Simulation summary

compound, symmetry, system, functional, remark, result
a-HfO2 with F coverage of 6.7 nm⁻², -, "Si atom (in Cl3Si; bonded to 3 Cl, and to O of the surface) of reacted SiCl4 (split into Cl3Si (on O) and Cl (on Hf)), adsorption density 0.84 nm⁻²", HSE06 ΔSCF on r2SCAN+rVV10 geometries, "not checked against measurements; one small patch, and a learned potential made the glass; the surface is metastable, as it has a lower form; other products may be lower", Si 2p3/2 chemical shift referenced to the silicon atom bonded to 4 Cl in the free SiCl4 molecule -1.18 eV
intermediate in the aqueous oxidation of the Si-H bond of SiF3-H by H2O2 with HCl, -, "3 further explicit waters, etchant at 1 mol/L, its parts already together, multistep oxidation; at this point: adduct", B3LYP-D4/C-PCM, -, Si(central)–H(leaving) bond length 1.476 Å; Si–O distance to the incoming group 1.821 Å; bond angle between the newly attached and departing groups 82 degrees
bare MgO (100) substrate, -, "N atom (bonded to C and W, and to Mg of the surface) of intact adsorbed W(NtBu)2(NMe2)2, adsorption density 0.57 nm⁻²", r2SCAN ΔSCF on r2SCAN+rVV10 geometries, not checked against measurements, core-level N 1s binding-energy shift (relative to N bonded to C and W in gaseous W(NtBu)2(NMe2)2) -0.11 eV; initial-state part of the N 1s shift (relative to N bonded to C and W in gaseous W(NtBu)2(NMe2)2) 0.64 eV; final-state (screening) part of the N 1s shift (relative to N bonded to C and W in gaseous W(NtBu)2(NMe2)2) -0.75 eV
third transition state in the aqueous cleavage of the Si-O bond of Si(OH)3-OB(OH)3⁻ (a cluster model of borosilicate glass) by F⁻ with NH4⁺, -, "3 further explicit waters, etchant at 1 mol/L, its parts already together, associative path; at this point: Si-O breaks", ωB97M-V/SMD//B3LYP-D4, -, Wiberg bond index of the Si–O bond to the leaving group 0.23; net atomic charge of the silicon centre from intrinsic atomic orbitals 1.93 e; IAO charge on the leaving O -0.77 e
amorphous 5:1:6 indium-gallium-zinc oxide, -, "In atom (bonded to 6 O; 3.55 Å from the defect) at an O vacancy with one H 2.4 Å away (charge -1; as H on metal; the missing O was bonded to 1 In and 2 Zn; the metals nearest to the vacant site are Zn at 1.5 Å, Zn at 1.6 Å, In at 2.4 Å, Zn at 2.8 Å and Zn at 2.9 Å)", r2SCAN, "such values missed their lab check, which had only other elements; a learned potential made the glass; it may ionize in a larger cell; metals trap two of the electrons, and in HSE06 such forms are almost never as stable as charge +1", ¹¹⁵In C_Q -124 MHz; EFG asymmetry parameter η 0.49
3-atom Al cluster on the bare TaC(100) surface, -, most stable 3D or vertical isomer, r2SCAN+rVV10, -, "shortest Al-Al bond length in the cluster 2.61 Å; shortest adsorbate–C(surface) distance 1.98 Å; Q_Bader of the cluster 1.37 e; net Hirshfeld spin moment of the cluster 0.0 μB; binding energy of the cluster to the surface, relative to the free cluster in the same frozen geometry (positive if bound) 5.65 eV"
rhombohedral LaAlO3, R-3c, "Si migration by the interstitial mechanism, path: the lowest for long-range travel, charge 0", r2SCAN, "rough, as the host's stress is far from linear; depends on the cell's size; a rival form or path lies close; not checked against measurements", "lowest principal value of the elastic dipole difference, saddle point minus orientation-averaged ground state (positive = expansive) 0.5 eV; middle eigenvalue of ΔP = P_saddle − ⟨P_ground state⟩, with ⟨ ⟩ the average over orientations (positive for lattice expansion) 11.4 eV; max. principal value of the migration dipole tensor, transition state minus orientational average of the ground state (> 0 for expansion) 39.8 eV"
a-GaZnO (Ga:Zn = 2:1), -, "Zn atom (bonded to 4 O at 1.94 to 2.03 Å), sample 5, generated by quenching, no defect introduced", r2SCAN with semicore states, such values missed their lab check; a learned potential made the glass, C_Q (e²qQ/h) of ⁶⁷Zn 11.5 MHz
α-cristobalite SiO2(101) with 4.9 single silanols per nm², -, "reaction O-H* + ZnMe2 → O-ZnMe* + CH4 (first ligand exchange), 1.63 nm² cell", rev-vdW-DF2//r2SCAN+rVV10, not checked against measurements, "ΔE_ads of the pre-reaction complex (negative when bound) -0.39 eV; reaction energy from separated reactants to separated products -1.17 eV; reaction energy ΔEr before product desorption, referenced to the separated reactants -1.28 eV; gaseous product desorption energy 0.11 eV"
O-deficient site (V_O) with added N close to the a-HfO2/a-In3GaZn2O8 interface, -, at a depth of 0.5 Å in amorphous In3GaZn2O8 from interface 1, TASK, one site in one model; a metastable level in HSE06; the glass itself may hold the carrier; the defect moves or rebonds away from this site; includes a wider rearrangement of the stack; the same calculation in HSE06 missed its lab check, "ε(+3/+2) − E_VBM, a-In3GaZn2O8 1.53 eV"
Ru substituting for Si at the coincidence interface of tetragonal WSi2(110) with Ti-terminated TiN(111), -, "most open Si site substituted (one solute per 0.71 nm²), 4:9 commensurate cells, misorientation 0.2°, TiN strains 1.2% and 0.4%", r2SCAN, "not checked against measurements; an idealized interface, with no sites tried inside the TiN", ΔE_seg from a substitutional site in bulk WSi2 (negative = attractive) -2.50 eV
vacuum-separated Hf0.5Zr0.5O2 (100) slab containing 6 cation planes and constructed from the antipolar orthorhombic structure (space group Pbca), -, "orientation given in the axes of a 10.0 × 5.2 × 5.1 Å cell, Hf planes alternating with Zr planes, 1 HF per surface, in-plane cell area 27 Å²", one-shot HSE06 on r2SCAN+rVV10 orbitals and geometries, not checked against measurements; the bare film is only metastable, ΔE_ads per HF vs. the bare slab (exothermic if negative) -2.224 eV
A-lanthanum(III) oxide, -, "Sr–vacancy complex (SrLa–VO), charge 0, spin 1/2, on the O site with 6 La at a mean 2.73 Å, about Cs symmetry, nucleus: La with 6 O at 2.30 to 2.72 Å, with the most spin", HSE06, the isotropic part lacks core polarization, A_iso(¹³⁹La) 141 MHz; anisotropic ¹³⁹La hyperfine coupling constant b (A∥ = a + 2b) 23.1 MHz
AlN(0001) carrying three F atoms per four outermost-layer Al atoms, -, "etch step *AlF + HF(g) → *AlF-F + H (on 1 N) (HF splitting its H-F bond), at a site with one Al that starts bonded to F at 1.67, N at 1.91, N at 1.93 and N at 1.93 Å, 1.00 nm² cell", r2SCAN+rVV10, the polar slab has an unscreened field, "Δμz per cell (surface with adsorbed products − initial surface, z pointing out of the surface) 0.06 e Å"
the reaction Co(iPr-amd)2(g) + 6 HCHO(g) → Co(s) + 6 C2H2(g) + 4 HCN(g) + 6 CO(g) + 15 H2(g), -, "iPr-amd: N,N'-diisopropylacetamidinate", rev-vdW-DF2, "this method missed its lab check, putting depositions too far uphill", "ZPE-uncorrected reaction energy (electronic energies only) 27.09 eV; Gibbs reaction energy at 200 °C, all gases at 1 bar each 7.01 eV; Gibbs reaction energy at 300 °C, all gases at 1 bar each 3.64 eV; Gibbs reaction energy at 400 °C, all gases at 1 bar each 0.22 eV"
Si, Fd-3m, "Nb on Si's site at the Frank partial of interstitial type, Burgers vector 1/3⟨111⟩, line along ⟨110⟩, fault plane (111), core structure: 5/7 ring, with every atom fourfold, one defect per 15.4 Å of line", HSE06 on r2SCAN geometries, the same calculation in r2SCAN missed its lab check, "Eb to the dislocation (Eb > 0 attractive), EF − E_VBM = 0.19 eV 1.98 eV; Eb to the dislocation (Eb > 0 attractive), EF − E_VBM = 0.8 eV 2.06 eV"